DFT results

DFT-r2SCAN predicts that the hydrogen interstitial in HfTi₂B₆ (R-3m) has a binding energy of one added H atom of -1.59 eV, a volume that one added H atom takes up of 2.0 Å³ and a change of the cell's net moment with one H atom added of 0.00 μB. DFT-r2SCAN gives the hydrogen interstitial in ScMo₂N₃ (R32) a binding energy of one added H atom of -1.17 eV, a volume that one added H atom takes up of 2.8 Å³ and a change of the cell's net moment with one H atom added of 0.00 μB.